{"compound": "SiH4(ads) → SiH3(ads) + H(ads) on Rh(211) at a Cl precoverage of 5.6 nm⁻²", "system": "surface cell area 1.07 nm²", "method": "rev-vdW-DF2", "remark": "this method missed its lab check on clean surfaces' barriers; any barrier to entering the layer is left out; no saddle, as the path falls straight to the products; the top lies below the separated reactants or products", "energy of the proposed path's top relative to the gas-phase reactant [eV]": -0.25}
{"compound": "dissociation of MoO2Br2* into MoO2Br* and Br* on the Si-terminated (112) surface of tetragonal MoSi2 precovered with 6.5 Br atoms/nm²", "system": "surface cell area 1.24 nm²", "method": "RPBE//rev-vdW-DF2", "remark": "the layer has a lower arrangement that the search missed; the surface itself rearranges; no saddle, and the path may rise further", "energy of the proposed path's top relative to the gas-phase reactant [eV]": 1.51}
{"compound": "*Co(CO)4 decomposition to *Co(CO)3 + *CO over the Si-terminated (111) facet of CoSi2 already covered by 5.4 Co adatoms per nm²", "system": "surface cell area 1.12 nm²", "method": "optB88-vdW//rev-vdW-DF2", "remark": "the same calculation in rev-vdW-DF2 missed its lab check on clean surfaces' barriers; the program warned about an electronic state; no saddle, as the path falls straight to the products", "energy of the proposed path's top relative to the gas-phase reactant [eV]": -3.26}
{"compound": "the reaction Al(CH3CH(CH2)CH3)I2* → AlI2* + CH3CH(CH2)CH3* on Al-terminated D023-ZrAl3(110)", "method": "optB88-vdW//rev-vdW-DF2", "remark": "the same calculation in rev-vdW-DF2 missed its lab check; no saddle, as the path falls straight to the products; a reactant or product has no intact minimum", "energy of the proposed path's top relative to the gas-phase reactant [eV]": -2.06}